Task: estimate the r²SCAN+rVV10 result for the reaction O-Zr(NEtMe)3* + NH2 → O-Zr(NEtMe)2(NMeCHMe)* + NH3 (hydrogen abstraction by a radical; following O-H* + Zr(NEtMe)4 → O-Zr(NEtMe)3* + HNEtMe; the grafted Zr is bonded to one O and one OH of the surface) on α-cristobalite SiO2(101) with 4.9 single silanols per nm² (1.63 nm² cell) (remark: the saddle may be that of another motion; so low a frequency is only rough).
Answer: lower bound on the magnitude of the TS imaginary frequency 69 cm⁻¹

Task: estimate the RPBE result for copper replacing nickel at a Σ5 (210)[001] symmetrical tilt boundary in CsCl-structured NiAl (solute coverage 1.36 atoms/nm²) (remark: not checked against measurements).
Answer: segregation energy at the most favorable site relative to the corresponding bulk NiAl site, negative if segregating -0.27 eV

Q: What does HSE06 on r²SCAN+rVV10 geometries give for ZrO2:Ce (Pca2₁, Ce on 12.5% of cation sites) (polar-phase (111) in-plane lattice, ε∥ = -2%, this phase in its lowest-energy epitaxial orientation, single quasirandom Zr28Ce4O64 supercell) (remark: not checked against measurements)?
A: The offset of the highest occupied level from that of the polar Pca2_1 film, aligned at the anions is 0.00 eV and the ΔEC relative to the polar Pca21 film (aligned at the anions) is 0.00 eV.

Task: estimate the PBEsol (partly with r²SCAN force constants) + T-matrix and Boltzmann transport result for a Hf-on-In substitution (Hf_In) in wurtzite indium nitride (defects of charge +1, no scattering by free electrons or holes, mean over crystal directions) (remark: the same calculation in r2SCAN missed its lab check on dopants that give free carriers; the defect's scattering is probably a little low; the host's gap nearly or wholly closes in this functional).
Answer: phonon thermal conductivity at 300 K and a defect density of 1 × 10¹⁷ cm⁻³ 112 W m-1 K-1, phonon thermal conductivity at 300 K and a defect density of 1 × 10¹⁸ cm⁻³ 112 W m-1 K-1, lattice thermal conductivity (LTC) with 1 × 10^19 defects/cm^3 at T = 300 K 109 W m-1 K-1, kph (300 K, defect conc. 1e20 cm⁻³) 88.7 W m-1 K-1 and κ_lat(300 K) at a defect concentration of 1×10²¹ cm⁻³ 40.6 W m-1 K-1